Computed values

compound & space group & functional & result & experimental value \\
\hline
Ce1 Ge1 Ti1 & I4/mmm, no. 139 & r2SCAN & calculated density 6.30 g/cm3; signed distance to the hull of all other phases (positive above) -36 meV/atom; cohesive energy (E_coh) 4.90 eV/atom; total DOS at the Fermi energy 0.45 per eV per atom & - \\
LiGaSnF6 & Pc & PBEsol & calculated density 4.21 g/cm3 & - \\
Cs1 S3 Ta1 & Cmc2_1, no. 36 & r2SCAN+rVV10 & calculated density 4.88 g/cm3; signed distance to the hull of all other phases (positive above) -42 meV/atom; cohesive energy (E_coh) 5.04 eV/atom & - \\
Cr2 Cu1 Te4 & Fd-3m, no. 227 & r2SCAN+rVV10 & calculated density 6.51 g/cm3; signed distance to the hull of all other phases (positive above) -32 meV/atom; cohesive energy (E_coh) 3.48 eV/atom; total DOS at the Fermi energy 0.33 per eV per atom & density = 6.67 g/cm³ (spinel) \\
Ge2 La2 Sn1 & P4/mbm, no. 127 & PBEsol & calculated density 7.05 g/cm3; total DOS at the Fermi energy 0.48 per eV per atom & - \\
α-lanthanum sulfide & - & r2SCAN+rVV10 & calculated density 4.98 g/cm3; cohesive energy (E_coh) 6.08 eV/atom & density = 5 g/cm³ (orthorhombic); La2S3 (phase not stated): cohesive energy = 6.04 eV per atom (heats of formation) \\
NpGa6 & P4/nbm & r2SCAN & calculated density 8.08 g/cm3; signed distance to the hull of all other phases (positive above) 20 meV/atom; cohesive energy (E_coh) 3.31 eV/atom; total DOS at the Fermi energy 0.22 per eV per atom & - \\
C1 O1 V2 & R-3m, no. 166 & PBE & calculated density 5.80 g/cm3; signed distance to the hull of all other phases (positive above) 123 meV/atom; cohesive energy (E_coh) 6.59 eV/atom; total DOS at the Fermi energy 0.53 per eV per atom & - \\
B4 F3 Ti1 & P4/mmm, no. 123 & PBE & calculated density 2.67 g/cm3; signed distance to the hull of all other phases (positive above) 1503 meV/atom; cohesive energy (E_coh) 4.52 eV/atom; total DOS at the Fermi energy 0.57 per eV per atom & - \\
Dion–Jacobson layered perovskite CsSr2Nb3O10 & - & r2SCAN & calculated density 5.17 g/cm3; signed distance to the hull of all other phases (positive above) -13 meV/atom; cohesive energy (E_coh) 6.32 eV/atom & - \\
Li5Zn6Sc3S13 & P3m1 & r2SCAN & calculated density 3.29 g/cm3; signed distance to the hull of all other phases (positive above) 24 meV/atom; cohesive energy (E_coh) 3.97 eV/atom & - \\
NaLiBe2N2 & Aea2 & r2SCAN & calculated density 1.94 g/cm3; signed distance to the hull of all other phases (positive above) 23 meV/atom; cohesive energy (E_coh) 4.15 eV/atom & - \\
dicobalt carbide & Pnnm, no. 58 & PBE & calculated density 7.90 g/cm3; signed distance to the hull of all other phases (positive above) 105 meV/atom; cohesive energy (E_coh) 5.86 eV/atom; total DOS at the Fermi energy 0.93 per eV per atom & density = 7.67 g/cm³ (X-ray density) \\
F2 Mo1 Na1 O1 & C2/c, no. 15 & r2SCAN & calculated density 4.59 g/cm3; cohesive energy (E_coh) 4.53 eV/atom & - \\
KCuHg(CN)3 & C2/m & r2SCAN+rVV10 & calculated density 3.93 g/cm3; cohesive energy (E_coh) 4.65 eV/atom & - \\
I1 Lu3 O4 & Cmcm, no. 63 & r2SCAN & calculated density 9.59 g/cm3; signed distance to the hull of all other phases (positive above) 147 meV/atom; cohesive energy (E_coh) 6.56 eV/atom & - \\